Computed values

Within PBE, Ta3Fe3C (Fd-3m) is found to have a lattice constant a of 11.39 Å.

Within PBEsol, cubic AuNiPdZn (#216) is found to have a lattice constant a of 6.029 Å, a density of 12.96 g/cm³ and a mean distance to the nearest neighbour of 2.611 Å.

HfTiS4 (P-3m1) was studied in PBE+D3(BJ), where its lattice constant a equals 3.493 Å, its lattice constant c equals 11.27 Å, its density equals 4.943 g/cm³, its mean distance to the nearest neighbour equals 2.477 Å, its shortest distance from Ti to its first shell of neighbours equals 2.439 Å and its longest distance from Ti to its first shell of neighbours equals 2.439 Å.

monoclinic CrO9P2Zn2 (#5) was studied in PBE+U, where its lattice constant a equals 12.74 Å, its lattice constant b equals 9.230 Å, its lattice constant c equals 8.959 Å and its β of the conventional cell equals 134.6 °.